DFT results

* Si vacancy near the 4H-SiC/nitrided SiO2 interface, polar faces, 6.4 Å into the 4H-SiC from interface 2, the C face, (000-1), of 4H-SiC against nitrided SiO2, at a site bonded to 4 C: hybrid DFT (HSE06) (remark: one site in one model; this method missed its lab check) E_opt(-1 → -2) above EV of 4H-SiC 2.67 eV, Franck-Condon relaxation energy in charge state -2 after the vertical transition from -1 0.31 eV, E_opt(-2 → -1) above EV of 4H-SiC 2.03 eV, Franck-Condon relaxation energy in charge state -1 after the vertical transition from -2 0.32 eV, configuration-coordinate difference ΔQ between the -1 and -2 charge states 0.8 amu^½ Å